Simulation summary

## gas-phase dissociative electron attachment e⁻ + MoCpCl2 → MoCpCl⁻ + Cl
B2GP-PLYP-D3(BJ)//ωB97X-D3(BJ) results
remark: not checked against measurements
0 K thermochemical threshold energy: 2.79 eV

## the gas-phase ion-pair formation e⁻ + c-C4H2F6 → C4HF6⁺ (SMILES FC1(F)[CH]C(F)(F)C1(F)F) (rearranged) + H⁻ + e⁻, parent molecule: 1,1,2,2,3,3-hexafluorocyclobutane
ωB97M-V//ωB97X-D3(BJ) results
remark: not checked against measurements
0 K thermochemical threshold energy: 12.06 eV

## dissociative attachment process e + RuOCl4 → O⁻ + RuCl4 in the gas phase
B2GP-PLYP-D3(BJ)//ωB97X-D3(BJ) results
remark: not checked against measurements; a ground state's spin is unsure
0 K thermochemical threshold energy: 2.47 eV

## gas-phase dissociative electron attachment e⁻ + GaH3(OMe2) → GaH2(OMe2) + H⁻
r2SCAN-D4//ωB97X-D3(BJ) results
remark: not checked against measurements
0 K thermochemical threshold energy: 2.74 eV

## dissociative attachment of a free electron to an isolated PBr molecule producing P and Br⁻
CCSD(T)//ωB97X-D3(BJ) results
remark: not checked against measurements
0 K thermochemical threshold energy: -0.66 eV

## electron-impact cracking of CHFBr2 gas to CHFBr⁺ + Br + 2e⁻
PBE0-D3(BJ)//ωB97X-D3(BJ) results
0 K thermochemical threshold energy: 11.09 eV

## the gas-phase dissociative ionization e⁻ + SbOF2 → SbOF⁺ + F + 2 e⁻
PBE0-D3(BJ)//ωB97X-D3(BJ) results
remark: not checked against measurements
0 K thermochemical threshold energy: 13.27 eV

## gas-phase ionizing electron–SiF3(O2CH) collision yielding SiF3 + O2CH⁺ + 2e (fragment ion rearranged)
ωB97M-V//ωB97X-D3(BJ) results
remark: not checked against measurements
0 K thermochemical threshold energy: 12.95 eV

## gas-phase dissociative ionization e⁻ + InH2(NEt2) → InH2 + NEt2⁺ (rearranged) + 2 e⁻
ωB97M-V//ωB97X-D3(BJ) results
remark: not checked against measurements
0 K thermochemical threshold energy: 7.74 eV

## gas-phase dissociative ionization e⁻ + SiPhCl3 → SiCl3⁺ + Ph + 2 e⁻
PBE0-D3(BJ)//ωB97X-D3(BJ) results
remark: not checked against measurements
0 K thermochemical threshold energy: 12.17 eV

## the gas-phase ion-pair formation e⁻ + TiCl(NH2) → TiCl⁺ + NH2⁻ + e⁻
ωB97M-V//ωB97X-D3(BJ) results
remark: not checked against measurements
0 K thermochemical threshold energy: 10.27 eV

## gas-phase dissociative ionization e⁻ + Ta(NEt)H3 → Ta(NEt)H2⁺ + H + 2 e⁻
B2GP-PLYP-D3(BJ)//ωB97X-D3(BJ) results
remark: not checked against measurements
0 K thermochemical threshold energy: 10.27 eV

## gas-phase dissociative electron attachment e⁻ + HfEt(NMe2)2 → HfEt(NMe2)⁻ + NMe2
B2GP-PLYP-D3(BJ)//ωB97X-D3(BJ) results
remark: not checked against measurements
0 K thermochemical threshold energy: 3.77 eV

## the gas-phase dissociative electron attachment e⁻ + B(OH)3 → B(OH)2 + OH⁻
ωB97M-V//ωB97X-D3(BJ) results
remark: not checked against measurements
0 K thermochemical threshold energy: 4.62 eV

## the gas-phase dissociative electron attachment e⁻ + RuO2(OH) → RuO(OH)⁻ + O
PBE0-D3(BJ)//ωB97X-D3(BJ) results
remark: not checked against measurements; a ground state's spin is unsure
0 K thermochemical threshold energy: 3.17 eV

## the gas-phase dissociative ionization e⁻ + SiF(NCO) → Si(NCO)⁺ + F + 2 e⁻
r2SCAN-D4//ωB97X-D3(BJ) results
remark: not checked against measurements
0 K thermochemical threshold energy: 13.32 eV